DFT results

LAK on r2SCAN geometries gives SnO2 (P42/mnm) at a substitutional Se doping level of 5.7×10²⁰/cm³ (1.04% of O positions) (periodic array of neutral dopants, at the undoped r2SCAN lattice, site symmetry m, no spin-orbit coupling) (remark: not checked against measurements; another form is close in energy, and other methods may prefer it) a computed mean energy of the second-lowest Se p level in the gap (above the valence band edge) of 0.63 eV, a computed bottom of the second-lowest Se p level in the gap (above the valence band edge) of 0.63 eV, a computed top of the second-lowest Se p level in the gap (above the valence band edge) of 0.65 eV, a filling of the second-lowest Se p level in the gap of 100 % and a share on Se of the second-lowest Se p level in the gap of 46 %.